V_O defect in amorphous In-Ga-Zn oxide, In/Ga/Zn = 4/2/3, average over sites by HSE06 (relaxed in HSE06) (remark: a learned potential made the glass; not checked against measurements) -> lowest single-hop vacancy migration barrier, charge +2 0.60 eV
H interstitial in amorphous In-Ga-Zn-O (In:Ga:Zn = 3:2:1), average of 5 sites, each coordinated by 2 In by DFT-HSE06 (remark: a learned potential made the glass; not checked against measurements; in r2SCAN it would probably ionise first at some sites; a larger cell would probably lower r2SCAN's barrier at some sites) -> lowest Eb, metal-bound H → OH, single hop, charge -1 0.87 eV